[PBE0-D3(BJ)//ωB97X-D3(BJ)] electron-induced loss of a singly charged hydrogen cation from gas-phase AsHF leaving neutral AsF and 2 free electrons (remark: not checked against measurements): thermochemical threshold energy at 0 K = 16.36 eV
[B2GP-PLYP-D3(BJ)//ωB97X-D3(BJ)] gas-phase dissociative electron attachment e⁻ + SiMe3Et → SiMe2Et⁻ + CH3 (remark: not checked against measurements): thermochemical threshold energy at 0 K = 3.02 eV
[ωB97M-V//ωB97X-D3(BJ)] the gas-phase dissociative electron attachment e⁻ + WCl2Br3 → WCl2Br2⁻ + Br (remark: not checked against measurements; far from the other functionals): thermochemical threshold energy at 0 K = -0.52 eV
[B2GP-PLYP-D3(BJ)//ωB97X-D3(BJ)] gas-phase dissociative electron attachment e⁻ + Bi(OMe) → Bi + OCH3⁻ (remark: not checked against measurements): thermochemical threshold energy at 0 K = 0.74 eV
[CCSD(T)//ωB97X-D3(BJ)] dissociative attachment process e + CoCl(CO) → Cl + Co(CO)⁻ in the gas phase (remark: not checked against measurements): thermochemical threshold energy at 0 K = 3.68 eV
[ωB97M-V//ωB97X-D3(BJ)] TiH + F⁻ channel of DEA to gaseous TiHF (remark: not checked against measurements): thermochemical threshold energy at 0 K = 2.99 eV
[ωB97M-V//ωB97X-D3(BJ)] gas-phase dissociative ionization e⁻ + Hf(MeCp)2Me(OMe) → Hf(MeCp)2(OMe)⁺ + CH3 + 2 e⁻ (remark: not checked against measurements): thermochemical threshold energy at 0 K = 8.11 eV
[PBE0-D3(BJ)//ωB97X-D3(BJ)] gas-phase ion-pair formation e⁻ + Hf(NMe2)3(OMe) → Hf(NMe2)2(OMe)⁺ + NMe2⁻ + e⁻ (remark: not checked against measurements): thermochemical threshold energy at 0 K = 8.97 eV
[r²SCAN-D4//ωB97X-D3(BJ)] the gas-phase dissociative ionization e⁻ + TeH(SMe) → Te(SMe) + H⁺ + 2 e⁻ (remark: not checked against measurements): thermochemical threshold energy at 0 K = 16.03 eV
[PBE0-D3(BJ)//ωB97X-D3(BJ)] the gas-phase dissociative ionization e⁻ + GeH2(GeH3) → GeH(GeH3) + H⁺ + 2 e⁻ (remark: not checked against measurements): thermochemical threshold energy at 0 K = 16.13 eV
[B2GP-PLYP-D3(BJ)//ωB97X-D3(BJ)] gas-phase dissociative electron attachment e⁻ + SiMe3(OH) → SiMe2(OH) + CH3⁻ (remark: not checked against measurements): thermochemical threshold energy at 0 K = 3.93 eV
[B2GP-PLYP-D3(BJ)//ωB97X-D3(BJ)] ReOBr + O⁻ channel of DEA to gaseous ReO2Br (remark: not checked against measurements): thermochemical threshold energy at 0 K = 5.68 eV